First-principles data

Q: What does r²SCAN give for an InMg3(10-11) slab (P6_3/mmc) (outermost layer MgIn, subsurface 2 Mg)?
A: The workfunction is 3.88 eV.